Calculated properties

* beta-Ga2O3 [C2/m], Au on Ga's site, octahedral Ga site, charge +2, no free-carrier scattering, 1e20 defects/cm³: r2SCAN + T-matrix and Boltzmann transport (remark: this method missed its lab check on dopants that give free carriers) mean rate of pure mass-difference scattering of phonons by defects at 1.5 THz 2.2 ns⁻¹, mean rate of pure mass-difference scattering of phonons by defects at 2 THz 13 ns⁻¹, mean rate of pure mass-difference scattering of phonons by defects at 3 THz 95 ns⁻¹, mean rate of pure mass-difference scattering of phonons by defects at 4 THz 53 ns⁻¹, mean rate of pure mass-difference scattering of phonons by defects at 6 THz 28 ns⁻¹